Simulation summary

* molybdenum (Im3̄m), Cl_Mo-N_i pair, supercell size: 108 sites: r2SCAN (remark: not checked against measurements; the interaction reaches far, so further shells and periodic images may matter) binding energy E_b in the most energetically favorable arrangement identified (positive values indicate attraction) 1.306 eV
* A-lanthanum oxide, Al_La–Hᵢ, charge -1, atom: O with 1 Al at 1.79 Å and 3 La at 2.54 to 2.65 Å, 1.8 Å from the defect: r2SCAN ΔSCF (remark: such values missed their lab check) O 1s BE shift referenced to the same crystallographic site in the pristine host 0.38 eV, O 1s binding energy minus its site-averaged value in the defect-free lattice 0.51 eV, initial-state component of the oxygen 1s XPS chemical shift, referenced to the same crystallographic site in the defect-free host 0.05 eV, screening contribution to the O 1s binding-energy shift with respect to the corresponding site in the pristine crystal 0.33 eV